Compound & Symmetry & System & Method & Result \\
\hline
trigonal MnSiSb$_{2}$(11$\bar{2}$0) surface & P3m1 & 4.0 Å slab & PBEsol & average nearest-neighbor distance ⟨d$_{NN}$⟩ 2.548 angstrom; film thickness measured between the outermost atomic centers 3.043 angstrom; minimum distance between any two atoms 2.505 angstrom \\
MnRuP2 & Pmc21 & (010) surface, 12.2 Å film & PBE & average nearest-neighbor distance ⟨d$_{NN}$⟩ 2.255 angstrom; film thickness measured between the outermost atomic centers 11.16 angstrom; minimum distance between any two atoms 2.236 angstrom \\
B19 MoPt(100) surface & - & 6.7 Å slab & PBE & average nearest-neighbor distance ⟨d$_{NN}$⟩ 2.705 angstrom; film thickness measured between the outermost atomic centers 4.435 angstrom; minimum distance between any two atoms 2.676 angstrom \\
CaMg & - & (11-20) film, about 7 Å thick ({110} on the underlying cubic axes), with La for the outermost Ca & PBE & average nearest-neighbor distance ⟨d$_{NN}$⟩ 3.352 angstrom; vertical height h between the lowest and highest atoms 5.702 angstrom; substituent–host NN distance in the slab 3.492 angstrom \\
CsCl-type LiPd(110) surface & - & 10.4 Å slab & PBEsol & average nearest-neighbor distance ⟨d$_{NN}$⟩ 2.516 angstrom; film thickness measured between the outermost atomic centers 8.828 angstrom; minimum distance between any two atoms 2.466 angstrom \\
trigonal HgMg$_{3}$S$_{2}$Se$_{2}$(11$\bar{2}$0) surface & P3m1 & 6.2 Å slab & r2SCAN & average nearest-neighbor distance ⟨d$_{NN}$⟩ 2.454 angstrom; film thickness measured between the outermost atomic centers 4.533 angstrom; minimum distance between any two atoms 2.352 angstrom \\
trigonal InAlN$_{2}$(11$\bar{2}$0) surface & P3m1 & 9.9 Å slab & PBEsol & average nearest-neighbor distance ⟨d$_{NN}$⟩ 1.922 angstrom; film thickness measured between the outermost atomic centers 8.694 angstrom; minimum distance between any two atoms 1.812 angstrom \\
rhombohedral InGaS$_{2}$ & R3m & freestanding sheet, 2-layer slab & PBE+D3(BJ) & average nearest-neighbor distance ⟨d$_{NN}$⟩ 2.445 angstrom; vertical height h between the lowest and highest atoms 12.86 angstrom; average layer spacing d$_{avg}$ 7.928 angstrom \\